{"formula": "polar orthorhombic (Pca2_1) HfO2, Mo on 12.5% of cation sites, compensating cation vacancies on 6.25% of cation sites", "case": "stress-free, one quasi-random Hf26Mo4O64 cell, single domain, axis 1 the long one and 3 along the polarization as counted from fluorite", "xc": "r2SCAN+rVV10", "remark": "functionals disagree widely", "piezoelectric tensor component e33 at fixed internal coordinates [C m⁻²]": 0.55, "internal-strain term of e33 [C m⁻²]": -2.41}
{"formula": "amorphous In-Ga-Zn oxide (In:Ga:Zn = 1:3:6)", "case": "Zn atom (bonded to 4 O; 3.61 Å from the defect) at interstitial H (charge +1; as a hydroxyl; nearest metals Zn at 2.5 Å, Zn at 2.5 Å, In at 2.7 Å, Ga at 2.9 Å and Zn at 3.0 Å)", "xc": "r2SCAN", "remark": "such values missed their lab check; a learned potential made the glass; the structure isn't a minimum in HSE06", "C_Q(⁶⁷Zn) [MHz]": 18.0, "EFG asymmetry parameter η": 0.72}